First-principles data

intermetallic ZrVRu (Imma) | r2SCAN meta-GGA | formation energy: -0.44 eV per atom
yttrium tungsten nitride (YWN<sub>3</sub>) (Pm) | HSE06 hybrid DFT | theoretical least direct gap: 1.92 eV | theoretical band gap with spin-orbit coupling: 1.93 eV | theoretical least direct gap with spin-orbit coupling: 1.93 eV
ordered Mg<sub>0.25</sub>Zn<sub>0.75</sub>Se (P-43m) | r2SCAN meta-GGA | elastic constant (C11): 81.6 GPa | elastic constant (C12): 50.0 GPa | elastic constant (C44): 35.4 GPa
Ag<sub>3</sub>In(PO<sub>4</sub>)<sub>2</sub> (C2/m) | GW (G0W0@r2SCAN) | theoretical least direct gap: 3.89 eV | quasiparticle weight at valence top: 0.78 | quasiparticle weight at conduction bottom: 0.83 | theoretical band gap with spin-orbit coupling: 3.53 eV | theoretical least direct gap with spin-orbit coupling: 3.85 eV
orthorhombic BaTiO<sub>3</sub> | GW (G0W0@r2SCAN) | theoretical band gap: 4.02 eV [expt.: BaTiO3 (tetragonal, P4mm): band gap = 3.2 eV (approximate)]
intermetallic Sc<sub>4</sub>TiRu<sub>5</sub> (P4/mmm) | r2SCAN meta-GGA | shear modulus: 68.6 GPa | Young's modulus: 181 GPa | Poisson ratio: 0.32 | density: 7.67 g/cm³ | hydrostatic bulk modulus: 165 GPa | universal anisotropy index: 0.50
orthorhombic CuNiCoS4 (Imma, #74) | r2SCAN meta-GGA | field gradient Vzz (Cu): -0.18 ×10²¹ V/m² | field gradient's asymmetry (Cu): 0.90 | quadrupole coupling size (Cu): 0.938 MHz | highest NQR line (Cu): 0.528 MHz | field gradient Vzz (Ni): -2.47 ×10²¹ V/m² | field gradient's asymmetry (Ni): 0.03
rubidium lead bromide (RbPb<sub>2</sub>Br<sub>5</sub>) (I4/mcm) | r2SCAN+rVV10 | electrons per atom (filled shells, Rb 4p): 6.0 | band centre from the valence band top (filled shells, Rb 4p): -9.19 eV | electrons per atom (filled shells, Pb 6s): 2.0 | band centre from the valence band top (filled shells, Pb 6s): -6.36 eV | electrons per atom (filled shells, Pb 6p): 1.4 | electrons per atom (filled shells, Br 4p): 5.5